compound  system  theory  remark  shortest adsorbate–surface Cl–Zn distance [Å]  shortest adsorbate–surface B–F distance [Å]  largest B-Cl bond length change upon adsorption [Å]
BCl₃ adsorbate on a fluorinated wz-ZnO(0001) slab with 5.6 bridging F per nm²  undissociated, 0.92 molecules/nm²  r²SCAN+rVV10  the slab has an unscreened polarization field; a bond of the surface opens  2.39  1.40  0.184